Simulation summary

| Compound | Space group | Case | Functional | Calculated direct gap E_g,dir [eV] |
|---|---|---|---|---|
| Cd2Mg2Se3Te | Pm | - | optB88-vdW | 0.922 |
| AlPO2S2 | P1 | - | HSE06 hybrid DFT | 4.975 |
| wurtzite-derived Mg2SbN3 | Cmc21 | -0.8% uniaxial strain along [001] | r²SCANh | 2.639 |
| rhombohedral aluminum carbide | R-3m | under uniaxial strain of +2.4% in the [11-20] direction, other dimensions fixed | LAK | 2.604 |